Calculated properties

## PbMnO3 [P2/c]
r²SCAN+U+rVV10 results
mean Pb Bader volume: 23.7 Å3
mean Mn Bader volume: 6.8 Å3
mean O Bader volume: 13.4 Å3

## SrSnGe [No. 194]
r²SCAN results
mean Sr Bader volume: 21.7 Å3
mean Sn Bader volume: 35.7 Å3
mean Ge Bader volume: 30.9 Å3

## CaBi₆V₄O₂₀ [No. 2]
r²SCAN results
mean Ca Bader volume: 12.2 Å3
mean Bi Bader volume: 18.8 Å3
mean V Bader volume: 7.5 Å3
mean O Bader volume: 15.0 Å3

## ThCr2Si2-type CeNi₂As₂
r²SCAN results
mean Ce Bader volume: 20.0 Å3
mean Ni Bader volume: 12.6 Å3
mean As Bader volume: 19.2 Å3

## Y₃GeO₇ [No. 20]
r²SCAN results
mean Y Bader volume: 12.2 Å3
mean Ge Bader volume: 6.3 Å3
mean O Bader volume: 13.7 Å3

## Ba₂Sc₃Sn₄ [No. 14]
r²SCAN results
mean Ba Bader volume: 27.9 Å3
mean Sc Bader volume: 14.8 Å3
mean Sn Bader volume: 41.6 Å3

## Ce₂Ni₃CuSi₄ [No. 115]
r²SCAN results
mean Ce Bader volume: 18.6 Å3
mean Ni Bader volume: 14.4 Å3
mean Cu Bader volume: 13.6 Å3
mean Si Bader volume: 15.1 Å3

## La₆Pt₃C [No. 14]
r²SCAN results
mean La Bader volume: 25.6 Å3
mean Pt Bader volume: 35.9 Å3
mean C Bader volume: 19.2 Å3

## Y5Pt2In4 [Pbam]
r²SCAN results
mean Y Bader volume: 16.8 Å3
mean Pt Bader volume: 28.9 Å3
mean In Bader volume: 31.7 Å3

## C10H16Br3HgN [P-1]
r²SCAN+rVV10 results
mean N Bader volume: 7.3 Å3
mean H Bader volume: 6.2 Å3
mean Hg Bader volume: 25.1 Å3
mean C Bader volume: 10.2 Å3
mean Br Bader volume: 39.0 Å3

## URh₂B₂C [No. 139]
r²SCAN results
mean U Bader volume: 18.8 Å3
mean Rh Bader volume: 15.5 Å3
mean B Bader volume: 5.3 Å3
mean C Bader volume: 13.4 Å3

## C₁₂H₁₁N₃O₂ [No. 2]
r²SCAN+rVV10 results
mean C Bader volume: 9.6 Å3
mean H Bader volume: 6.2 Å3
mean O Bader volume: 15.1 Å3
mean N Bader volume: 14.0 Å3

## Ba2MgTaO6 [Fm-3m]
r²SCAN results
mean Ba Bader volume: 21.6 Å3
mean Mg Bader volume: 4.7 Å3
mean Ta Bader volume: 8.8 Å3
mean O Bader volume: 13.5 Å3

## La₂CoNi₃Si₄ [No. 115]
r²SCAN results
mean La Bader volume: 19.9 Å3
mean Co Bader volume: 14.0 Å3
mean Ni Bader volume: 14.2 Å3
mean Si Bader volume: 16.6 Å3

## BiAlOsO₆ [No. 149]
r²SCAN results
mean Bi Bader volume: 17.4 Å3
mean Al Bader volume: 3.2 Å3
mean Os Bader volume: 10.1 Å3
mean O Bader volume: 13.1 Å3

## C₁₇H₆F₄I₂N₂O [No. 2]
r²SCAN+rVV10 results
mean C Bader volume: 9.7 Å3
mean H Bader volume: 6.6 Å3
mean O Bader volume: 18.7 Å3
mean N Bader volume: 15.2 Å3
mean I Bader volume: 42.5 Å3
mean F Bader volume: 15.3 Å3

## TiCu4In [F-43m]
r²SCAN results
mean Ti Bader volume: 11.4 Å3
mean Cu Bader volume: 13.3 Å3
mean In Bader volume: 18.4 Å3

## BaAuGaGe₂ [No. 119]
r²SCAN results
mean Ba Bader volume: 25.6 Å3
mean Au Bader volume: 25.3 Å3
mean Ga Bader volume: 19.1 Å3
mean Ge Bader volume: 21.9 Å3

## Dy₃SnC [No. 221]
r²SCAN results
mean Dy Bader volume: 18.3 Å3
mean Sn Bader volume: 43.2 Å3
mean C Bader volume: 17.4 Å3

## Na₂ZnSn₃ [No. 8]
r²SCAN results
mean Na Bader volume: 10.7 Å3
mean Zn Bader volume: 23.3 Å3
mean Sn Bader volume: 37.4 Å3

## InCrF₄ [No. 15]
r²SCAN+U results
mean In Bader volume: 25.1 Å3
mean Cr Bader volume: 7.5 Å3
mean F Bader volume: 13.3 Å3

## Ho₂MgSe₄ spinel
r²SCAN+rVV10 results
mean Ho Bader volume: 15.8 Å3
mean Mg Bader volume: 7.1 Å3
mean Se Bader volume: 38.2 Å3

## Sr3Zn3Bi [P63/m]
r²SCAN results
mean Sr Bader volume: 24.0 Å3
mean Zn Bader volume: 26.1 Å3
mean Bi Bader volume: 66.0 Å3

## Eu₅Sn₂As₆ [No. 55]
r²SCAN+rVV10 results
mean Eu Bader volume: 20.9 Å3
mean Sn Bader volume: 23.8 Å3
mean As Bader volume: 32.9 Å3

## Sr₂P₇I [No. 198]
r²SCAN+rVV10 results
mean Sr Bader volume: 19.4 Å3
mean P Bader volume: 23.4 Å3
mean I Bader volume: 43.5 Å3

## NiRh₃Ga [No. 63]
r²SCAN results
mean Ni Bader volume: 10.5 Å3
mean Rh Bader volume: 14.8 Å3
mean Ga Bader volume: 10.7 Å3

## ordered Zr₀.₅Ti₀.₅Cu₂ [No. 123]
r²SCAN results
mean Zr Bader volume: 14.7 Å3
mean Ti Bader volume: 10.5 Å3
mean Cu Bader volume: 15.0 Å3

## ScAuZn [No. 189]
r²SCAN results
mean Sc Bader volume: 11.3 Å3
mean Au Bader volume: 26.6 Å3
mean Zn Bader volume: 16.3 Å3

## La₆Zn₂In [No. 71]
r²SCAN results
mean La Bader volume: 31.2 Å3
mean Zn Bader volume: 27.8 Å3
mean In Bader volume: 42.9 Å3

## TlAgF₄ [No. 65]
r²SCAN results
mean Tl Bader volume: 16.3 Å3
mean Ag Bader volume: 19.4 Å3
mean F Bader volume: 16.1 Å3

## Co₅Ni₄ [No. 139]
r²SCAN results
mean Co Bader volume: 10.5 Å3
mean Ni Bader volume: 10.8 Å3

## PuOCl2 [Immm]
r²SCAN+rVV10 results
mean Pu Bader volume: 18.1 Å3
mean O Bader volume: 16.7 Å3
mean Cl Bader volume: 29.6 Å3